{"compound": "Ni5BiIn9", "space_group": "P31m", "method": "GGA-PBEsol", "lowest ω_opt(Γ) (< 0 if imaginary) [cm^-1]": 33.74}
{"compound": "Nb2CrMn", "space_group": "Fm-3m", "method": "GGA-PBEsol", "lowest ω_opt(Γ) (< 0 if imaginary) [cm^-1]": 238.1}
{"compound": "ZrNi5As", "space_group": "P4/mmm", "method": "SevenNet-0 (machine-learned potential)", "lowest ω_opt(Γ) (< 0 if imaginary) [cm^-1]": 115.4}
{"compound": "Zr3VAu2", "space_group": "Cm", "method": "PET-MAD-S 1.6 (machine-learned potential)", "remark": "doubtful: it relaxed to a cell whose proportions differ from the given one's by over 8%", "lowest ω_opt(Γ) (< 0 if imaginary) [cm^-1]": 58.38}
{"compound": "Mn2Se3", "space_group": "P21/m", "method": "MACE-MPA-0 (machine-learned potential)", "lowest ω_opt(Γ) (< 0 if imaginary) [cm^-1]": 63.10}
{"compound": "Cd3HgSSe3", "space_group": "P3m1", "method": "GGA-PBEsol", "lowest ω_opt(Γ) (< 0 if imaginary) [cm^-1]": 22.05}
{"compound": "BeCd5Se6", "space_group": "P3m1", "method": "SevenNet-l3i5 (machine-learned potential)", "lowest ω_opt(Γ) (< 0 if imaginary) [cm^-1]": 21.47}
{"compound": "YZnIn", "space_group": "P-62m", "method": "PET-MAD-S 1.6 (machine-learned potential)", "lowest ω_opt(Γ) (< 0 if imaginary) [cm^-1]": 67.98}
{"compound": "Ag10Au2In3Sn", "space_group": "Pmmm", "method": "MACE-MPA-0 (machine-learned potential)", "lowest ω_opt(Γ) (< 0 if imaginary) [cm^-1]": 39.78}
{"compound": "CrFe2ZnN", "space_group": "P4/mmm", "method": "SevenNet-0 (machine-learned potential)", "lowest ω_opt(Γ) (< 0 if imaginary) [cm^-1]": -108.3}
{"compound": "C2H4O2SSe", "space_group": "Pc", "system": "6 GPa", "method": "HSE06+D3(BJ)", "lowest ω_opt(Γ) (< 0 if imaginary) [cm^-1]": 43.21}
{"compound": "Ti2FeN", "space_group": "R-3m", "method": "GGA-PBEsol", "lowest ω_opt(Γ) (< 0 if imaginary) [cm^-1]": 131.9}